Computed values

Cs2SrCaBr6 (space group Fm-3m); HSE06; volume: 40.3 A^3/atom
SiSn (space group I213); TM; volume: 22.1 A^3/atom